According to r2SCAN, averaged at 300 K, F4 Fe1 I1 Tl2 (space group Amm2) has an average hole effective mass of 0.73 m_e.

According to r2SCAN+rVV10, RhAsSe (space group P213) has a ρ of 8.10 g/cc, an energy relative to competing phases of 10 meV atom⁻¹ and an E$_{coh}$ per atom of 4.54 eV per atom. When RhAsSe (pyrite type, Pa-3) is measured, the density is 8.16 g/cm³ (298 K, X-ray density).